RuSi (Pm-3m), interstitial He atom, ground-state configuration, He adjacent to 1 Si and 1 Ru
functional: r2SCAN
d_min(He-Si): 1.53 angstrom
d_min(He-Ru): 1.84 angstrom
distance between the He atom and the closest Si site of the perfect lattice: 0.98 angstrom

hydroxylated rutile SnO2(110) with terminal OH groups at 4.7 per nm² and bridging OH groups at 4.7 per nm², surface O atom (bonded to 2 Sn, and to Ga of the adsorbate; 0.7 Å below the adsorbate-free surface's top heavy atom) beside the adsorbed product of the step O-GaEt2* + H2O → O-GaEt(OH)* + C2H6 (earlier: GaEt3 binds at O-H and loses Et as C2H6), adsorbed at a surface density of 0.78 × 10¹⁴ per cm²
functional: HSE06 ΔSCF on r2SCAN+rVV10 geometries
remark: its lab check passed, but had no case like this; the product may have lower forms
O 1s binding energy (referenced to the vacuum level of the adsorbate-free surface, calibrated to one measured line): 536.14 eV
ΔEB(O 1s) relative to the substrate line: 0.11 eV

glassy Ga2O3, 108 O atoms, pristine, quenched model 8
functional: r2SCAN
remark: not checked against measurements; a learned potential made the glass
site-to-site standard deviation of the initial-state oxygen 1s core-level shift: 0.36 eV
minimum minus mean O 1s binding energy in the initial-state approximation: -1.10 eV
maximum initial-state O 1s CLS (site BE minus the atoms' mean BE): 0.71 eV

a-InZnO (In:Zn = 1:2), In atom (with a share of the trapped electrons; neighbours O at 2.10, 2.15 and 2.34 Å; nearest metal In at 2.91 Å; 3.73 Å from the defect) at interstitial H (charge -1; as a hydroxyl; nearest metals Zn at 2.4 Å, In at 2.5 Å, Zn at 2.6 Å, In at 2.7 Å and Zn at 2.7 Å)
functional: HSE06 ΔSCF on r2SCAN geometries
remark: not checked against measurements; a learned potential made the glass; it may ionize in a larger cell; metals trap two of the electrons, and in HSE06 such forms are almost never as stable as charge +1; without the cell's charged background, about 0.2 eV higher per unit of positive charge
In 3d core-level shift (CLS) from the mean In binding energy in the pristine film: -0.38 eV

amorphous In-Ga oxide (In:Ga = 2:1), O atom (bonded to 2 In and 1 Ga; 2.65 Å from the defect) at interstitial H (charge -1; as H on metal; nearest metals In at 2.0 Å, In at 2.0 Å, Ga at 3.0 Å, Ga at 3.2 Å and In at 3.5 Å)
functional: HSE06 on r2SCAN geometries
remark: such values missed their lab check; a learned potential made the glass; usually not the lowest form at this charge; includes a lasting rearrangement of the glass
¹⁷O C_Q: 5.66 MHz

BBr2CH3 + Al(CH3)3 → BBr(CH3)2 + Al(CH3)2Br ligand-exchange transition state in the gas phase, singlet-state reaction
functional: ωB97X-D3(BJ)
B-Br distance (breaking bond): 1.98 angstrom
bond order (Mayer) of the B–Br bond undergoing cleavage: 1.03
Al-C distance (breaking bond): 2.00 angstrom
bond order (Mayer) of the Al–C bond undergoing cleavage: 0.90
distance between the B and C atoms of the bond being made: 2.53 angstrom
Mayer bond order (MBO) of the B–C bond being formed: 0.21

gas-phase formation of Sc(PH2)Br2 and HBr from ScBr3 and PH3 by protonolysis
functional: ωB97X-D3(BJ)
ΔrS(298 K, 1 bar): 23.6 J/(mol K)
ΔZPE_rxn: -8.4 kJ/mol

Nb(110) (clean surface), ordered monolayer of the phosphonic acid C6H7O3P (R-PO(OH)2 → RPO3H* + ½ H2, R = phenyl), coverage 3.72 molecules nm⁻², 2 per surface cell
functional: rev-vdW-DF2
remark: this kind of calculation missed its lab check; a ring has leant over, and binds through its carbons; a proton has passed between the heads, so the equation gives their average form
SAM thickness (uncoated surface's top atom to molecules' top atom, H atoms excluded): 5.3 angstrom

a-InZnO (In:Zn = 2:1), O atom (bonded to 3 In; 2.67 Å from the defect) at interstitial H (charge -1; as H on metal; nearest metals Zn at 1.7 Å, In at 2.1 Å, In at 2.2 Å, In at 3.0 Å and In at 3.0 Å)
functional: HSE06 on r2SCAN geometries
remark: such values missed their lab check; a learned potential made the glass; usually not the lowest form at this charge
¹⁷O C_Q: 4.45 MHz

N on O's site near the interface of amorphous Al2O3 on amorphous InGaZnO4, 0.2 Å into the amorphous InGaZnO4 from interface 1
functional: r2SCAN
remark: one site in one model; a metastable level in HSE06; the glass itself may hold the carrier; includes a wider rearrangement of the stack; its depth differs with its charge; the same calculation in HSE06 missed its lab check
(+4/+3) charge transition level above the VBM of amorphous InGaZnO4: 1.10 eV

the aqueous cleavage of the Si-N bond of SiF3-NHSiH3 (a cluster model of silicon nitride) by HF, 1 further explicit water, etchant at 1 mol/L, associative path
functional: ωB97M-V/C-PCM//B3LYP-D4
remark: this method missed its lab check
reactant-complex free energy at 25 °C, referenced to the free reactants: 29.1 kJ/mol
Gibbs free energy of the first transition state (Si-F bond formation and H transfer) relative to the separated reactants at 25 °C: 38.7 kJ/mol
free-energy difference at 25 °C (first intermediate, an adduct, minus separated reactants): 44.8 kJ/mol
G_rel of the 2nd TS (H transfer, 25 °C, reference: reactants at infinite separation): 64.5 kJ/mol
ΔG of the second intermediate vs. separated reactants (adduct, 25 °C): -27.1 kJ/mol
TS3 free energy referenced to the free reactants (Si-O bond making, 25 °C): -18.7 kJ/mol

bixbyite In2O3, defect pair of a substitutional Mo impurity at the In site and an O interstitial, charge 0, spin 1/2, on the In site with 6 O at a mean 2.19 Å, about C1 symmetry, nucleus: In with 6 O at 2.12 to 2.22 Å, 3.32 Å from the atom with the most spin
functional: DD-PBE0 on HSE06 geometries
net unpaired spin inside the atomic Voronoi polyhedron: 0.004 electrons

4H-SiC (P63mc), vanadium (V, which isn't a vacancy) on Si's site next to a vacancy of Si, 4H polytype, charge -2, spin 1/2, on the hexagonal site of Si and the quasi-cubic site of Si, about C1 symmetry, nucleus: V with 4 C at 1.77 to 2.08 Å, part of the defect, 4.38 Å from the atom with the most spin
functional: r2SCAN on HSE06 geometries
remark: not checked against measurements; the ground state is unsure
CQ(⁵¹V): 8.54 MHz

fifth transition state in the aqueous cleavage of the Ge-O bond of GeF3-OSiH3 (a cluster model of SiGe's oxide) by acid hydrolysis with H3O⁺, 3 further explicit waters, etchant at 1 mol/L, associative path; at this point: Ge-O breaks
functional: B3LYP-D4/C-PCM
germanium–oxygen separation along the bond to the leaving group: 2.785 angstrom
imaginary-mode frequency νi (magnitude): 90 1/cm

ZrN (Fm-3m), freestanding 0.23-nm-thick (100)-oriented thin film, 1 atom thick, at 300 K, current in the [011] direction
functional: r2SCAN
remark: not checked against measurements; magnetic here, unlike the bulk, perhaps spuriously; functionals differ widely on its moments; another spin state competes
width-normalised Sharvin conductance GSh/W: 2.21 G₀/nm
ballistic conductance normalised to cross-sectional area: 0.746 ×10¹⁵ S/m²
ratio of ballistic conductance per cross-sectional area to that of the bulk: 0.661
bulk-normalized conductivity (CRTA, same τ as bulk): 0.389
ratio of majority-spin to total ballistic conductance: 77 %

V2N (P-31m), Ag migration by the vacancy mechanism, on V's site, paired with a vacancy of V
functional: RPBE on r2SCAN geometries
remark: not checked against measurements; activation energies built on it missed their lab check
migration energy for three-dimensional diffusion: 2.77 eV
highest saddle-point energy for solute jumps, relative to the most stable solute–vacancy pair: 1.36 eV

shorted capacitor of wurtzite Al0.67Sc0.33N (0001) on Pt(111) and under Hf-ended HfN(111), 8 cation planes thick, ordered alloy with zigzag chains of the rarer cation, fcc Pt and rock-salt HfN strained to fit the film, abrupt single-domain model, polarized toward the top interface, planes counted from the interface that the polarization points away from
functional: r2SCAN+rVV10
remark: not checked against measurements
polar cation–anion off-centring along the film normal in cation layer 1: 0.39 angstrom
polar cation–anion off-centring along the film normal in cation layer 2: 0.46 angstrom
polar cation–anion off-centring along the film normal in cation layer 3: 0.46 angstrom
polar cation–anion off-centring along the film normal in cation layer 4: 0.45 angstrom
polar cation–anion off-centring along the film normal in cation layer 5: 0.45 angstrom
polar cation–anion off-centring along the film normal in cation layer 6: 0.46 angstrom

clean rutile TiO2(110), C atom (in C5H7O2; bonded to O and 2 C; one of 2 alike) of reacted acetylacetone (enol) (split into C5H7O2 (on Ti) and H (on O)), adsorbed at a surface density of 0.87 × 10¹⁴ per cm²
functional: r2SCAN+rVV10
remark: other products may be lower
bond length d(C-O): 1.28 angstrom
lower end of the C–C bond-length range: 1.40 angstrom
longest C–C bond: 1.49 angstrom
z − z(top heavy atom of the adsorbate-free surface): 1.7 angstrom

adsorbed CH3CH2I → adsorbed C2H5 + adsorbed I on Rh(111) bearing 2.5 Me-amd ligands per nm², 1.57 nm² cell, Me-amd: N,N'-dimethylacetamidinate
functional: optB88-vdW//rev-vdW-DF2
remark: the same calculation in rev-vdW-DF2 missed its lab check on clean surfaces' barriers
intrinsic activation energy of the surface step, from the adsorbed reactant: 0.38 eV
reverse Ea relative to isolated adsorbed products: 1.89 eV

Al7BN8 (Cm), Fe on Al's site, an ordered alloy, on the 4b site with 4 N neighbours at a mean 1.90 Å
functional: HSE06
remark: a further charge may be stable; this method missed its lab check
upper limit of the stable charge-state range: 2 e

MoSSe/MoSSe bilayer (AbA BcB, bottom layer Se-Mo-S, top layer S-Mo-Se, both read upward), P⊥ = 8 GPa, sites bottom → top, anions uppercase
functional: HSE06 on r2SCAN+rVV10 geometries
remark: not checked against measurements
EVB(K) − E_(VB−1)(K): 162 meV
difference in mean electrostatic potential at the atomic sites (upper layer minus lower): -146.9 mV

α-quartz SiO2 (P3221), defect pair of a substitutional C impurity at the O site and an O-site vacancy, M_tot = 0 μ_B at q = +2, M_tot = 1 μ_B at q = +1
functional: r2SCAN
remark: an unsure charge correction; such values missed their lab check
relaxation energy in charge state +2, from the equilibrium geometry of charge state +1: 0.91 eV
S (q = +2, from the q = +1 geometry): 22
effective vibrational energy ħΩ of the charge +2 state along the +2/+1 configuration coordinate: 29 meV
relaxation energy in charge state +1, from the equilibrium geometry of charge state +2: 1.18 eV
S (q = +1, from the q = +2 geometry): 27
effective vibrational energy ħΩ of the charge +1 state along the +2/+1 configuration coordinate: 35 meV

amorphous indium gallium zinc oxide with an atomic ratio of In:Ga:Zn = 5:1:6, In atom (bonded to 5 O; to 6 O without the defect; 2.47 Å from the defect) at an O vacancy holding one H (charge +1; as H on metal; the missing O was bonded to 2 In and 2 Zn; nearest metals Zn at 1.7 Å, In at 2.0 Å, In at 2.6 Å, Zn at 2.8 Å and Zn at 3.0 Å)
functional: r2SCAN
remark: such values missed their lab check, which had only other elements; a learned potential made the glass
C_Q(¹¹⁵In): 219 MHz
asymmetry parameter of the nuclear quadrupole interaction: 0.43

antiferrodistortive SrTiO3, substitutional Co impurity at the Ti site, charge 0, spin 1/2, about C1 symmetry, nucleus: O with 1 Ti at 1.93 Å, 1 Co at 1.94 Å and 4 Sr at 2.66 to 2.78 Å, 1.94 Å from the atom with the most spin
functional: HSE06
remark: some of the distortion may be the host's own
¹⁷O A-tensor eigenvalue of smallest magnitude: -1.26 MHz
principal component of A(¹⁷O) with the second-largest magnitude: 4.32 MHz
largest-magnitude principal value of the ¹⁷O hyperfine tensor: -13.1 MHz
core-polarisation term of the isotropic ¹⁷O HFCC: 0.49 MHz